Simulation summary

DFT (PBEsol) predicts that a neutral Pt vacancy (site 1 of 3) in Sr2Pt4AlGe3 (P-4m2) (30-atom cell) has a density of states within about 0.4 eV of the Fermi level of 0.495 states/eV per atom. DFT (PBEsol) predicts that substitutional vanadium on the magnesium site in chalcopyrite MgGeAs2 (1 in every 10 substituted) has a net spin moment of the cell of 3 μB and a largest spin moment on one atom of 2.099 μB. EAM (force field) predicts that Co3Ni2AgAl15 (Cm, #8) (remark: doubtful: it relaxed to a cell whose proportions differ from the given one's by over 8%) has a volume of 15.3 Å³/atom. TM predicts that KRuO3 (R-3m) has a density of states within about 0.2 eV of the Fermi level of 0.501 states/eV per atom.